Calculated properties

According to GGA-PBEsol, Sr2Au4ZnAgAl4 (C2/m, #12) (at 0.5 GPa) has a volume per atom of 20.4 Å3/atom.